Computed values

Bi substituting for Zn in defect chalcopyrite ZnGa2Se4 in I-4 (1 in 5) was studied in hybrid DFT (HSE06), where its lattice constant a equals 5.774 Å, its cell parameter along the c axis equals 10.76 Å, its average distance from the dopant site to its 4 nearest neighbors equals 2.856 Å and its per-atom volume change ΔV/V0 equals 4.567 %.